Simulation summary

HSE06@PBE gives InAsO4 (I41/a) (on the lattice of BiAsO4) a computed band-gap energy of 1.90 eV.